Computed values

When H(ads) on amorphous Ta2O5, OH coverage 4.7 groups/nm² (coverage of 0.79 nm⁻²) is calculated with HSE06-D3//r²SCAN+rVV10 (remark: not checked against measurements; one small patch, and a learned potential made the glass; the surface is metastable, as it has a lower form), the adsorption energy (negative if bound) is -1.66 eV and the adsorption energy (against half a free H2 molecule) is 0.61 eV.

We ran PBEsol on wurtzite-type GaN with yttrium substituted on 8.33% of the cation sites (zero stress, single Ga44Y4N48 SQS, homogeneous polarization switching via the nonpolar h-BN-like phase) (remark: the same calculation in r2SCAN+rVV10 missed its lab check; real films switch at far lower fields) and found that its intrinsic coercive field from the path's steepest slope (forward) is 34.6 MV/cm and its intrinsic coercive field from the path's steepest slope (backward) is 34.5 MV/cm.

When one H2O molecule in amorphous phase of Zr2Al2O7 (most stable site in a single supercell, center 2.06 Å from the nearest unperturbed host atom, shortest guest–host distance d(H–O) = 1.32 Å, static) is calculated with r²SCAN+rVV10 (remark: a learned potential made the glass; bonds of the glass change; for the intact gas, which may also react with the glass), the Bader charge of the molecule is -0.05 e, the longest bond length in the molecule is 1.098 Å, the largest displacement of an atom of the glass is 0.65 Å and the strain energy of the glass is 0.68 eV.

We ran RPBE//r²SCAN+rVV10 on the reaction Sn (adatom) + Ga (top layer) → Sn (top layer) + Ga (adatom) (an adatom's exchange into the top layer) on clean GaSb(110) (1.58 nm² cell) (remark: not checked against measurements) and found that its reaction energy is -0.16 eV.

When perovskite (BaTiO3)_8 containing 2 substitutional Sn at Ti positions (SQS, no configurational averaging, zero stress, space group: Cm) is calculated with PBEsol (remark: not checked against measurements), the lowest zone-center optical phonon (40-atom cell, no LO-TO splitting) is 93 cm-1 and the highest zone-center optical phonon (40-atom cell, no LO-TO splitting) is 769 cm-1.

When the gas-phase reaction Cu(dmap)2 → Cu(dmap) + dmap (dmap: 1-dimethylamino-2-propoxide) is calculated with a collision-limit estimate on PBE0-D3(BJ) with Lindemann falloff (remark: not checked against measurements), the log10 of an upper bound on the rate constant in s⁻¹ (300 °C, in 100 Pa of N2) is -10.2.

We ran r²SCAN+rVV10 on the reaction Hf-O + H2 → Hf-H + H-O of one molecule with one Hf-O bond in amorphous phase of HfSiO4 (one bond chosen for a low-lying TS, d(Hf–O) = 2.1 Å, ∠Hf–O–Hf = 97° and 108° from this bond, 5 O on the attacked Hf, 3 Hf on the leaving O) (remark: a learned potential made the glass; rough, as the saddle's unstable mode wasn't resolved; the attacked bond doesn't fully break) and found that its zero-point correction to the transition-state energy (relative to the free gas and the empty glass) is 0.13 eV.

When GeH4 on 4H-SiC(0001) terminated by one OH group per surface Si atom (molecularly adsorbed at 1.02 per nm²) is calculated with r²SCAN+rVV10 (remark: not checked against measurements; an idealized termination), the adsorption energy (negative if bound) is -0.20 eV.

We ran PBE0-D3(BJ)//ωB97X-D3(BJ) on the product complex of the gas-phase protolysis Ru(C2H5)Cp(CO)2 + N2H4 → Ru(NH2NH)(C2H5)(CO)2 + CpH (singlet) (remark: not checked against measurements) and found that its enthalpy at 298 K relative to the separated reactants is 66.8 kJ/mol.

When a Si dangling bond (backed by three C) with added F near the interface of nitrided SiO2 on the polar faces of 4H-SiC (0.7 Å into the 4H-SiC from interface 1, the Si face, (0001), of 4H-SiC against nitrided SiO2) is calculated with HSE06 (remark: one site in one model; the site was built around H, so may be tight; a lower structure may be missing; not checked against measurements), the passivation reaction energy (negative if exothermic) exchanging atoms with F2 molecules (Fermi level at mid-gap of 4H-SiC) is -5.62 eV and the passivation reaction energy (negative if exothermic) from HF, releasing 1/2 H2 (Fermi level at mid-gap of 4H-SiC) is -2.72 eV.

When PtHg4 [Im-3m] (at the r2SCAN equilibrium geometry) is calculated with HSE06 + Boltzmann transport with a constant relaxation time (remark: the same calculation in r2SCAN missed its lab check on Hall coefficients for a constant mean free path), the ordinary weak-field Hall coefficient at 295 K (negative if electron-like) is 25.1 ×10⁻¹⁰ m³/C.

When (benzene)(1,3-cyclohexadiene)ruthenium adsorbed on a full inhibitor layer of (dimethylamino)trimethylsilane (bound by SiMe3(NMe2) + H* → SiC3H9* + C2H7N; 0.7 per nm²) on methyl-functionalized amorphous SiO2 (model of SiOCH) with 2.8 Si-CH3/nm² and 1.4 OH/nm² (1.45 nm² of surface per supercell) is calculated with transition-state theory on HSE06-D3(BJ)//r²SCAN+rVV10 (remark: not checked against measurements; one patch of a glass that a learned potential made; the slab may have a lower form; with estimated vibrations), the Arrhenius activation energy of molecular desorption (250 °C) is 0.63 eV, the log10 of the rate constant of molecular desorption in s⁻¹ (150 °C) is 10.4, the log10 of the rate constant of molecular desorption in s⁻¹ (250 °C) is 11.9 and the log10 of the rate constant of molecular desorption in s⁻¹ (350 °C) is 12.8.

We ran r²SCAN on HSE06 geometries on O_i-C_N in beta-trisilicon tetranitride (charge 0, spin 1/2, on the N site with 3 Si at a mean 1.74 Å, about Cs symmetry, nucleus: C with 1 O at 1.37 Å and 3 Si at 1.85 to 1.89 Å, part of the defect, 1.37 Å from the atom with the most spin) (remark: in a test radical the isotropic part was over 25% off the all-electron value) and found that its isotropic ¹³C hyperfine coupling a is -12.4 MHz and its axial ¹³C hyperfine coupling b (A∥ = a + 2b) is 14.1 MHz.

We ran HSE06 on r²SCAN geometries on an O atom (bonded to 2 In and 2 Zn at 1.91 to 2.33 Å) in InGaZnO4 (amorphous) (defect-free, melt-quenched sample 5) (remark: such values missed their lab check; a learned potential made the glass) and found that its quadrupole coupling C_Q of ¹⁷O is -2.95 MHz.

When near-interface oxygen vacancy in a-SiO2/a-InGaZnO4 (3.0 Å deep in the a-SiO2 layer measured from interface 2, bonded to 2 Si) is calculated with HISS (remark: one site in one model; one charge is only metastable; not converged with the cell's size; the same calculation in HSE06 missed its lab check), the transition level above valence band of amorphous InGaZnO4 (+2/+1) is 6.59 eV and the transition level above valence band of amorphous InGaZnO4 (+2/0) is 4.87 eV.

We ran HSE06 on r²SCAN geometries (VASP) on Sb replacing Si at the coherent twin interface with (111) twin plane in elemental silicon [Fd-3m] (in the q = +1 charge state) (remark: not checked against measurements) and found that its segregation energy (on the site nearest the fault plane, negative if bound) is -0.041 eV.

When a free-standing (001) film of 6 cation layers cut from polar orthorhombic (Pca21) Hf0.5Zr0.5O2 (polar axis c, Hf and Zr in alternate planes, with 2 × (F⁻ added on the positive face and O replaced by F on the negative face) per 26 Å² cell, faces named by its polarization as cut) is calculated with r²SCAN+rVV10 (remark: not checked against measurements; the film left that phase as it relaxed, and what it became depends on the search; rough, as the bare film leaves this phase), the energy change from the bare film (per pair of charges put on the faces, taking up HF and giving off H2O, negative if favorable) is -3.196 eV.

When a Cl atom (bonded to Ti, and to Al of the surface; one of 4 alike) of intact adsorbed TiCl4 on AlN(10-10) (clean surface) (surface coverage 1.08 nm⁻²) is calculated with r²SCAN ΔSCF on r²SCAN+rVV10 geometries (remark: not checked against measurements; partly dissociated, with a bond stretched by over 18%), the core-level Cl 2p3/2 binding-energy shift (relative to Cl bonded to Ti in gaseous TiCl4) is -1.98 eV, the initial-state part of the Cl 2p3/2 shift (relative to Cl bonded to Ti in gaseous TiCl4) is -0.85 eV and the final-state (screening) part of the Cl 2p3/2 shift (relative to Cl bonded to Ti in gaseous TiCl4) is -1.13 eV.

We ran RPBE on the Σ17 (410)[001] symmetric tilt grain boundary in bcc Mo (remark: not checked against measurements) and found that its work of separation is 4.02 J/m².

When an As_Se center in wurtzite cadmium(II) selenide [P6_3mc] is calculated with r²SCAN+rVV10 (remark: this charge state isn't settled), the distance from the As atom to its nearest neighbour, Se (charge +3) is 2.46 Å and the displacement of the As atom from the lattice site (charge +3) is 2.28 Å.

When the gas-phase reaction Mg(acac)2(OH2) → Mg(acac)2 + H2O (acac: acetylacetonato) is calculated with a collision-limit estimate on PBE0-D3(BJ) (remark: not checked against measurements; at the collision or kT/h limit), the log10 of an upper bound on the high-pressure rate constant in s⁻¹ (400 °C) is 13.1.

When a V_O+2H complex in a-InZnO (In:Zn = 2:1) is calculated with HSE06 (relaxed in HSE06) (remark: a learned potential made the glass; not checked against measurements), the standard deviation over sites of the reaction energy per H of filling the vacancy from H2 gas (charge 0 when empty and 0 when filled, Fermi level at the conduction band minimum) is 0.17 eV.

We ran r²SCAN on r²SCAN+rVV10 geometries on the reaction Si-H + HCl → Si-Cl + H2 of one molecule with one Si-H bond in a-SiCN:H (39 at.% H, Si36N22C28H54) (attack at Si bearing 1 H, 2 N and 1 C, leaving H attached to 1 Si, at one 1.5 Å bond selected for a low-energy TS) (remark: the same calculation in r2SCAN+rVV10 missed its lab check on reaction energies; the glass is a bond-switching model) and found that its reaction energy (from the free gas and the empty glass, with the by-product removed to the gas, negative if favourable) is -0.65 eV.

When Ga_In at the ISF on the (111) plane in indium monophosphide [F-43m] (in the q = 0 charge state) is calculated with PBEsol on rescaled r²SCAN geometries (VASP) (remark: not checked against measurements), the segregation energy (on the site nearest the fault plane, negative if bound) is 0.018 eV and the segregation energy (on the lowest site near the fault, negative if bound) is 0.000 eV.

We ran r²SCAN ΔSCF on r²SCAN+rVV10 geometries on a C atom (in CHO2; bonded to H and 2 O) of reacted HCOOH (split into CHO2 (on Hf) and H (on O)) on hydroxylated monoclinic HfO2(-111), with 2.3 terminal OH and 2.3 bridging OH per nm² (coverage 0.76 per nm²) (remark: not checked against measurements; other products may be lower) and found that its initial-state part of the C 1s shift (relative to C bonded to H and 2 O in gaseous HCOOH) is 0.37 eV.

When L12 Al3Zr(111) under a thin melt-quenched Al2O3 layer (surface cell of 116 Å², layer of 52 atoms/nm², ensemble average over 2 samples) is calculated with r²SCAN + Boltzmann transport (remark: this method missed its lab check on pure metals; a learned potential made the layer; a wider cell would probably scatter more), the diffuseness 1 - p of electron scattering (share of drift momentum lost, 0 if specular) is 0.619 and the added resistivity times thickness per surface of a thick film is 10.86 μΩ cm nm.

When the reaction tmm* → CH2C(CH)CH2* + H* on Al-terminated θ-CuAl2(001) (tmm: trimethylenemethane) is calculated with harmonic transition-state theory on optB88-vdW//rev-vdW-DF2 (remark: the same calculation in rev-vdW-DF2 missed its lab check on barriers; the surface itself rearranges), the log10 of the forward rate constant in s⁻¹ (200 °C) is -4.4, the log10 of the forward rate constant in s⁻¹ (300 °C) is -1.3, the log10 of the forward rate constant in s⁻¹ (400 °C) is 0.9 and the log10 of the backward rate constant in s⁻¹ (300 °C, per site at unit coverages) is 3.2.

When vacant O site in amorphous Ga–Zn oxide (Ga:Zn = 1:2) (sample #6, 156 atoms) is calculated with HSE06 (remark: a learned potential made the glass; not checked against measurements; the RPA puts such levels lower in energy; corrected for the glass's own relaxation), the transition level below conduction band (+2/0, between each charge's most stable site) is 0.39 eV.

When the isolated neutral Cl–Zn diatomic system (lowest-energy state found, zero impact parameter, as a function of c.m. collision energy) is calculated with scalar-relativistic CCSD(T) (remark: not checked against measurements), the distance of closest approach (at 1000 eV) is 0.4984 Å and the distance of closest approach (at 3000 eV) is 0.331 Å.

We ran RPBE//r²SCAN+rVV10 on the reaction ethanedithiol → C2H5S2* + H* (by S-H scission, on the surface's metal atoms; ethanedithiol = 1,2-ethanedithiol) on bare TiN(100) (1.16 nm² cell) (remark: not checked against measurements) and found that its reaction energy (from the separated reactants to the adsorbed products) is -0.14 eV.

When solid Hf(C9H27Si4)(NMe2)3 (C9H27Si4 has SMILES C[Si](C)(C)[Si-]([Si](C)(C)C)[Si](C)(C)C) (molecular crystal, space group R3c, 2 formula units per primitive cell) is calculated with r²SCAN+rVV10//rev-vdW-DF2 (remark: the same calculation in rev-vdW-DF2 missed its lab check on differences between like compounds), the static sublimation energy (no vibrations) is 140.9 kJ/mol and the sublimation enthalpy at 298 K is 137.7 kJ/mol.

When a Cl atom (in Al2Cl5; bonded to 2 Al) of reacted Al2Cl6 (split into Al2Cl5 (on Cu) and Cl (on Cu)) on uncovered (111) face of copper (surface coverage 1.14 nm⁻²) is calculated with RPBE ΔSCF on r²SCAN+rVV10 geometries (remark: not checked against measurements; other products may be lower), the core-level Cl 2p3/2 binding-energy shift (relative to Cl bonded to 2 Al in gaseous Al2Cl6, after adding the adsorbate-free surface's work function) is -3.00 eV.